{"formula": "the transition state of the gas-phase protolysis WCl4F + HF → WCl3F2 + HCl", "case": "doublet path", "xc": "ωB97X-D3(BJ)", "W-Cl distance (breaking bond) [angstrom]": 2.57, "bond order (Mayer) of the W–Cl bond undergoing cleavage": 0.51, "H-F distance (breaking bond) [angstrom]": 1.29, "bond order (Mayer) of the H–F bond undergoing cleavage": 0.31, "bond-forming W···F distance [angstrom]": 2.06, "Mayer bond index for the forming W-F bond": 0.54}